Calculated properties

- low-density amorphous structure of InGaZnO4 at 4.75 grams per cubic centimetre, In atom (bonded to 5 O; 3.65 Å from the defect) at an O vacancy with one H 3.0 Å away (charge -1; as H on metal; the missing O was bonded to 2 In and 1 Zn; the metals nearest to the vacant site are In at 1.4 Å, In at 2.4 Å, Zn at 2.6 Å, Ga at 3.1 Å and In at 3.7 Å): r2SCAN (remark: not checked against measurements; a learned potential made the glass; metals trap two of the electrons, and in HSE06 such forms are almost never as stable as charge +1; without the cell's charged background, about 0.2 eV higher per unit of positive charge; with the core hole its sign may differ) initial-state In 1s core-level binding energy shift relative to the In average in the defect-free film 0.10 eV, initial-state In 1s core-level shift (CLS) from the same atom's binding energy in the pristine structure -0.06 eV
- amorphous mixed oxide of indium, gallium and zinc in the atomic proportions 4:1:1, In atom (bonded to 5 O; to 6 O without the defect; 2.59 Å from the defect) at an O vacancy (charge 0; the missing O was bonded to 2 In, 1 Ga and 1 Zn; nearest metals Zn at 1.7 Å, Ga at 2.0 Å, In at 2.4 Å, In at 2.6 Å and Ga at 3.2 Å): r2SCAN (remark: not checked against measurements; a learned potential made the glass; with the core hole its sign may differ) initial-state In 1s core-level binding energy shift relative to the In average in the defect-free film 0.17 eV, initial-state In 1s core-level shift (CLS) from the same atom's binding energy in the pristine structure 0.04 eV
- amorphous In-Zn oxide (In:Zn = 2:1), In atom (bonded to 6 O; 3.45 Å from the defect) at an O vacancy holding two H (charge 0; as two H on metals; the missing O was bonded to 1 In and 2 Zn; nearest metals Zn at 2.0 Å, In at 2.1 Å, Zn at 2.3 Å, In at 3.4 Å and In at 3.4 Å): r2SCAN (remark: not checked against measurements; a learned potential made the glass; with the core hole its sign may differ) initial-state In 1s core-level binding energy shift relative to the In average in the defect-free film -0.14 eV, initial-state In 1s core-level shift (CLS) from the same atom's binding energy in the pristine structure -0.29 eV
- amorphous indium gallium oxide with an atomic In:Ga ratio of 1:2, In atom (bonded to 5 O; to 6 O without the defect; 2.72 Å from the defect) at an O vacancy holding one H (charge +1; as H on metal; the missing O was bonded to 1 In and 3 Ga; nearest metals Ga at 1.9 Å, Ga at 1.9 Å, Ga at 2.4 Å, In at 2.7 Å and Ga at 3.2 Å): r2SCAN (remark: not checked against measurements; a learned potential made the glass; without the cell's charged background, about 0.2 eV higher per unit of positive charge; with the core hole its sign may differ) initial-state In 1s core-level binding energy shift relative to the In average in the defect-free film 0.12 eV, initial-state In 1s core-level shift (CLS) from the same atom's binding energy in the pristine structure 0.03 eV
- amorphous mixed oxide of indium, gallium and zinc in the atomic proportions 1:3:2, In atom (bonded to 6 O; 3.35 Å from the defect) at an O vacancy holding two H (charge 0; as two H on metals; the missing O was bonded to 2 Ga and 2 Zn; nearest metals Zn at 1.9 Å, Ga at 2.0 Å, Ga at 2.1 Å, Zn at 2.4 Å and Zn at 3.4 Å): r2SCAN (remark: not checked against measurements; a learned potential made the glass; with the core hole its sign may differ) initial-state In 1s core-level binding energy shift relative to the In average in the defect-free film -0.16 eV, initial-state In 1s core-level shift (CLS) from the same atom's binding energy in the pristine structure 0.20 eV
- amorphous mixed oxide of indium, gallium and zinc in the atomic proportions 3:2:1, In atom (bonded to 6 O; 3.32 Å from the defect) at interstitial H (charge +1; as a hydroxyl; nearest metals Zn at 2.3 Å, Ga at 2.4 Å, In at 2.6 Å, Ga at 3.0 Å and In at 3.0 Å): r2SCAN (remark: not checked against measurements; a learned potential made the glass; without the cell's charged background, about 0.2 eV higher per unit of positive charge; with the core hole its sign may differ) initial-state In 1s core-level binding energy shift relative to the In average in the defect-free film -0.15 eV, initial-state In 1s core-level shift (CLS) from the same atom's binding energy in the pristine structure -0.05 eV
- amorphous mixed oxide of indium, gallium and zinc in the atomic proportions 2:1:2, In atom (bonded to 5 O and 1 H; to 5 O without the defect; 1.78 Å from the defect) at an O vacancy holding one H (charge +1; as H on metal; the missing O was bonded to 3 In and 1 Zn; nearest metals In at 1.8 Å, Zn at 2.0 Å, In at 2.2 Å, Ga at 3.5 Å and Zn at 3.7 Å): r2SCAN (remark: not checked against measurements; a learned potential made the glass; includes a lasting rearrangement of the glass; without the cell's charged background, about 0.2 eV higher per unit of positive charge; with the core hole its sign may differ) initial-state In 1s core-level binding energy shift relative to the In average in the defect-free film 0.35 eV, initial-state In 1s core-level shift (CLS) from the same atom's binding energy in the pristine structure 0.13 eV
- amorphous In-Zn oxide (In:Zn = 1:5), In atom (bonded to 5 O; 3.08 Å from the defect) at an O vacancy holding two H (charge 0; as two H on metals; the missing O was bonded to 4 Zn; nearest metals Zn at 1.7 Å, Zn at 2.0 Å, Zn at 2.1 Å, Zn at 2.6 Å and In at 3.1 Å): r2SCAN (remark: not checked against measurements; a learned potential made the glass; with the core hole its sign may differ) initial-state In 1s core-level binding energy shift relative to the In average in the defect-free film 0.00 eV, initial-state In 1s core-level shift (CLS) from the same atom's binding energy in the pristine structure -0.30 eV
- amorphous mixed oxide of indium, gallium and zinc in the atomic proportions 2:1:1, In atom (bonded to 7 O; 3.72 Å from the defect) at an O vacancy holding one H (charge -1; as H on metal; the missing O was bonded to 1 In and 2 Ga; nearest metals Ga at 1.9 Å, Ga at 2.0 Å, In at 2.3 Å, In at 3.0 Å and Zn at 3.5 Å): r2SCAN (remark: not checked against measurements; a learned potential made the glass; it may ionize in a larger cell; metals trap two of the electrons, and in HSE06 such forms are almost never as stable as charge +1; without the cell's charged background, about 0.2 eV higher per unit of positive charge; with the core hole its sign may differ) initial-state In 1s core-level binding energy shift relative to the In average in the defect-free film 0.12 eV, initial-state In 1s core-level shift (CLS) from the same atom's binding energy in the pristine structure -0.02 eV
- amorphous mixed oxide of indium, gallium and zinc in the atomic proportions 10:1:1, In atom (bonded to 5 O; 3.63 Å from the defect) at an O vacancy holding one H (charge -1; as H on metal; the missing O was bonded to 4 In; nearest metals In at 2.0 Å, In at 2.0 Å, In at 2.5 Å, In at 2.5 Å and Zn at 3.4 Å): r2SCAN (remark: not checked against measurements; a learned potential made the glass; it may ionize in a larger cell; metals trap two of the electrons, and in HSE06 such forms are almost never as stable as charge +1; without the cell's charged background, about 0.2 eV higher per unit of positive charge; with the core hole its sign may differ) initial-state In 1s core-level binding energy shift relative to the In average in the defect-free film -0.28 eV, initial-state In 1s core-level shift (CLS) from the same atom's binding energy in the pristine structure -0.01 eV
- amorphous mixed oxide of indium, gallium and zinc in the atomic proportions 5:1:3, In atom (bonded to 5 O; to 6 O without the defect; 2.66 Å from the defect) at interstitial H (charge -1; as a hydroxyl; nearest metals In at 2.5 Å, In at 2.5 Å, Zn at 2.5 Å, In at 2.6 Å and In at 2.7 Å): r2SCAN (remark: not checked against measurements; a learned potential made the glass; it may ionize in a larger cell; metals trap two of the electrons, and in HSE06 such forms are almost never as stable as charge +1; includes a lasting rearrangement of the glass; without the cell's charged background, about 0.2 eV higher per unit of positive charge; with the core hole its sign may differ) initial-state In 1s core-level binding energy shift relative to the In average in the defect-free film 0.18 eV, initial-state In 1s core-level shift (CLS) from the same atom's binding energy in the pristine structure 0.21 eV
- amorphous In2O3, In atom (bonded to 6 O; 3.42 Å from the defect) at interstitial H (charge +1; as a hydroxyl; nearest metals In at 2.6 Å, In at 2.7 Å, In at 3.1 Å, In at 3.3 Å and In at 3.4 Å): r2SCAN (remark: not checked against measurements; a learned potential made the glass; includes a lasting rearrangement of the glass; without the cell's charged background, about 0.2 eV higher per unit of positive charge; with the core hole its sign may differ) initial-state In 1s core-level binding energy shift relative to the In average in the defect-free film -0.25 eV, initial-state In 1s core-level shift (CLS) from the same atom's binding energy in the pristine structure -0.05 eV
- amorphous mixed oxide of indium, gallium and zinc in the atomic proportions 2:1:3, In atom (bonded to 6 O; to 5 O without the defect; 3.48 Å from the defect) at interstitial H (charge -1; as H on metal; nearest metals Zn at 1.7 Å, Zn at 1.7 Å, Zn at 2.6 Å, Zn at 2.7 Å and Zn at 3.0 Å): r2SCAN (remark: not checked against measurements; a learned potential made the glass; usually not the lowest form at this charge; includes a lasting rearrangement of the glass; without the cell's charged background, about 0.2 eV higher per unit of positive charge; with the core hole its sign may differ) initial-state In 1s core-level binding energy shift relative to the In average in the defect-free film -0.14 eV, initial-state In 1s core-level shift (CLS) from the same atom's binding energy in the pristine structure -0.45 eV
- amorphous indium zinc oxide with an atomic In:Zn ratio of 1:2, In atom (bonded to 5 O; 3.11 Å from the defect) at interstitial H (charge -1; as a hydroxyl; nearest metals Zn at 2.5 Å, In at 2.8 Å, Zn at 2.9 Å, Zn at 3.1 Å and In at 3.1 Å): r2SCAN (remark: not checked against measurements; a learned potential made the glass; it may ionize in a larger cell; metals trap two of the electrons, and in HSE06 such forms are almost never as stable as charge +1; without the cell's charged background, about 0.2 eV higher per unit of positive charge; with the core hole its sign may differ) initial-state In 1s core-level binding energy shift relative to the In average in the defect-free film -0.04 eV, initial-state In 1s core-level shift (CLS) from the same atom's binding energy in the pristine structure -0.02 eV
- amorphous mixed oxide of indium, gallium and zinc in the atomic proportions 5:1:6, In atom (bonded to 5 O; 3.15 Å from the defect) at interstitial H (charge +1; as a hydroxyl; nearest metals In at 2.6 Å, In at 2.7 Å, In at 2.7 Å, Zn at 2.9 Å and Ga at 2.9 Å): r2SCAN (remark: not checked against measurements; a learned potential made the glass; includes a lasting rearrangement of the glass; without the cell's charged background, about 0.2 eV higher per unit of positive charge; with the core hole its sign may differ) initial-state In 1s core-level binding energy shift relative to the In average in the defect-free film -0.07 eV, initial-state In 1s core-level shift (CLS) from the same atom's binding energy in the pristine structure -0.18 eV
- amorphous mixed oxide of indium, gallium and zinc in the atomic proportions 3:1:1, In atom (bonded to 5 O; 2.70 Å from the defect) at an O vacancy holding one H (charge +1; as H on metal; the missing O was bonded to 3 In and 1 Zn; nearest metals In at 2.1 Å, In at 2.2 Å, Zn at 2.6 Å, In at 2.7 Å and Zn at 2.9 Å): r2SCAN (remark: not checked against measurements; a learned potential made the glass; without the cell's charged background, about 0.2 eV higher per unit of positive charge; with the core hole its sign may differ) initial-state In 1s core-level binding energy shift relative to the In average in the defect-free film 0.41 eV, initial-state In 1s core-level shift (CLS) from the same atom's binding energy in the pristine structure 0.09 eV
- amorphous mixed oxide of indium, gallium and zinc in the atomic proportions 2:3:1, In atom (bonded to 5 O; to 6 O without the defect; 2.55 Å from the defect) at an O vacancy holding one H (charge +1; as H on metal; the missing O was bonded to 2 In and 1 Ga; nearest metals Ga at 1.9 Å, In at 1.9 Å, In at 2.5 Å, Ga at 2.9 Å and Zn at 3.0 Å): r2SCAN (remark: not checked against measurements; a learned potential made the glass; without the cell's charged background, about 0.2 eV higher per unit of positive charge; with the core hole its sign may differ) initial-state In 1s core-level binding energy shift relative to the In average in the defect-free film 0.18 eV, initial-state In 1s core-level shift (CLS) from the same atom's binding energy in the pristine structure 0.36 eV
- amorphous mixed oxide of indium, gallium and zinc in the atomic proportions 1:2:1, In atom (with a share of the trapped electrons; neighbours O at 2.21, 2.26 and 2.31 Å; nearest metal Zn at 2.75 Å; 1.64 Å from the defect) at an O vacancy holding one H (charge -1; as H on metal; the missing O was bonded to 1 In, 1 Ga and 1 Zn; nearest metals In at 1.6 Å, Zn at 1.9 Å, Ga at 2.1 Å, Ga at 3.1 Å and Ga at 3.3 Å): r2SCAN (remark: not checked against measurements; a learned potential made the glass; it may ionize in a larger cell; metals trap two of the electrons, and in HSE06 such forms are almost never as stable as charge +1; includes a lasting rearrangement of the glass; without the cell's charged background, about 0.2 eV higher per unit of positive charge; with the core hole its sign may differ) initial-state In 1s core-level binding energy shift relative to the In average in the defect-free film 0.04 eV, initial-state In 1s core-level shift (CLS) from the same atom's binding energy in the pristine structure -0.61 eV
- amorphous indium gallium oxide with an atomic In:Ga ratio of 1:1, In atom (bonded to 5 O; 2.67 Å from the defect) at an O vacancy (charge +2; the missing O was bonded to 3 In; nearest metals In at 2.7 Å, In at 2.7 Å, Ga at 2.8 Å, In at 2.9 Å and In at 3.2 Å): r2SCAN (remark: not checked against measurements; a learned potential made the glass; without the cell's charged background, about 0.2 eV higher per unit of positive charge; with the core hole its sign may differ) initial-state In 1s core-level binding energy shift relative to the In average in the defect-free film 0.26 eV, initial-state In 1s core-level shift (CLS) from the same atom's binding energy in the pristine structure 0.29 eV
- amorphous indium zinc oxide with an atomic In:Zn ratio of 1:1, In atom (bonded to 5 O; 2.77 Å from the defect) at an O vacancy (charge +2; the missing O was bonded to 4 In; nearest metals In at 2.3 Å, In at 2.5 Å, In at 2.7 Å, In at 2.8 Å and Zn at 3.1 Å): r2SCAN (remark: not checked against measurements; a learned potential made the glass; includes a lasting rearrangement of the glass; without the cell's charged background, about 0.2 eV higher per unit of positive charge; with the core hole its sign may differ) initial-state In 1s core-level binding energy shift relative to the In average in the defect-free film 0.32 eV, initial-state In 1s core-level shift (CLS) from the same atom's binding energy in the pristine structure 0.38 eV
- amorphous In-Zn oxide (In:Zn = 5:1), In atom (bonded to 5 O; 2.82 Å from the defect) at an O vacancy with one H 2.8 Å away (charge -1; as H on metal; the missing O was bonded to 3 In; the metals nearest to the vacant site are In at 1.5 Å, In at 1.9 Å, In at 2.3 Å, In at 2.8 Å and In at 3.4 Å): r2SCAN (remark: not checked against measurements; a learned potential made the glass; metals trap two of the electrons, and in HSE06 such forms are almost never as stable as charge +1; without the cell's charged background, about 0.2 eV higher per unit of positive charge; with the core hole its sign may differ) initial-state In 1s core-level binding energy shift relative to the In average in the defect-free film -0.01 eV, initial-state In 1s core-level shift (CLS) from the same atom's binding energy in the pristine structure -0.14 eV
- amorphous mixed oxide of indium, gallium and zinc in the atomic proportions 3:1:2, In atom (bonded to 5 O; 3.25 Å from the defect) at an O vacancy holding two H (charge +2; as one H on metal and a hydroxyl; the missing O was bonded to 1 In and 2 Zn; nearest metals Zn at 1.9 Å, Zn at 2.0 Å, In at 2.1 Å, In at 3.3 Å and Ga at 3.4 Å): r2SCAN (remark: not checked against measurements; a learned potential made the glass; without the cell's charged background, about 0.2 eV higher per unit of positive charge; with the core hole its sign may differ) initial-state In 1s core-level binding energy shift relative to the In average in the defect-free film 0.46 eV, initial-state In 1s core-level shift (CLS) from the same atom's binding energy in the pristine structure 0.06 eV